Simulation summary

1. Sn2O3 (space group R-3): optB86b-vdW energy cost of exfoliation per unit area (ΔE_exf) 15.3 meV Å⁻²
2. La3Pd4H12 (lanthanum palladium hydride) (space group Im-3m, No. 229): r2SCAN V/N 11.3 A^3/atom
3. K2GeO3 (space group Cmc2_1, No. 36): HSE06 calculated direct band gap 4.99 eV, volumetric mass density 3.01 g cm⁻³; vs experiment: K2GeO3 (phase not stated): density 3.4 g/cm³ (294.65 K)
4. YF3 (space group P-3c1): HSE06 calculated direct band gap 10.09 eV
5. Ba2PtAu2 (space group Cmce), (101) surface: r2SCAN E_vac − EF 2.53 eV
6. VMoC (vanadium molybdenum carbide) (space group Pca2_1, No. 29): r2SCAN modulus of elasticity in shear 153 GPa, Young's modulus (Y) 389 GPa
7. Hf5InSb3 (hafnium indium antimonide) (space group P6_3/mcm, No. 193), (10-10) slab: r2SCAN surface formation energy 1.15 J/m²
8. ZnB12N2 (space group R-3m, No. 166): r2SCAN E_f -0.31 eV atom⁻¹
9. YBi2Te4 (yttrium bismuth telluride) (space group R-3m, No. 166): r²SCAN+rVV10 net magnetic moment μ 0.00 Bohr magnetons per atom
10. Ti2Ir (space group I4/mmm): RPA on RPBE's orbitals, for r²SCAN's lowest face E_surf (RPA) 2.54 J/m²
11. KInTe2 (space group I4/mcm), neutral Te vacancy, Te-rich: r²SCAN+rVV10 E_f 2.31 eV
12. Rh-Au-Bi compound RhAuBi2 (space group P-3m1, No. 164): r2SCAN compression modulus 96 GPa
13. SbTe2 (space group P3m1, No. 156): r²SCAN+D4 elongation of the Wulff polyhedron 1
14. ZrO3H2 (space group P2_1/c, No. 14): PBE0 calculated bandgap energy 6.85 eV
15. Pb15Zr16O48Te (space group P1, No. 1), (1 0 1) slab: r2SCAN (remark: perhaps lowered by a distortion) surface formation energy 0.86 J/m²
16. Zr2SiAsSe2 (space group Pmmm, No. 47): r2SCAN V/N 20.5 A^3/atom
17. full-Heusler AlFeCo2, (3 3 1) slab: r2SCAN surface formation energy 2.79 J/m²
18. GaZrSc3Si2Te (space group Cmcm, No. 63): r2SCAN modulus of elasticity in shear 48 GPa, Young's modulus (Y) 115 GPa
19. LiRhAl2 (space group Cmcm): RPA on RPBE's orbitals, for r²SCAN's lowest face E_surf (RPA) 1.27 J/m²
20. YAl3C3 (space group P63/mmc): r²SCAN+rVV10 V/N 12.5 A^3/atom
21. Cs12Ag5Bi6CuBr36 (space group C2/m): HSE06 calculated bandgap energy 2.32 eV
22. Ca3MgRu2Si2 (space group P4/nmm): r²SCAN+rVV10 modulus of elasticity in shear 33 GPa, Young's modulus (Y) 81 GPa
23. Hg2H3F3O2 (space group P2_1, No. 4): r²SCAN+rVV10 compression modulus 25 GPa
24. Sr3GeI2 (space group C2/m), (001) surface, slab: large: the study of adsorption in HSE06 (starting from r²SCAN+rVV10's structures) CO adsorption energy (HSE06) -0.47 eV